tetragonal BaTiO<sub>3</sub>, Ag in an interstitial position | r2SCAN (remark: the perfect host is probably unstable at 0 K) | nearest-neighbour Ag–O distance, charge state +3: 1.97 Å | nearest-neighbour Ag–O distance, charge state +2: 2.08 Å | nearest-neighbour Ag–O distance, charge state +1: 2.17 Å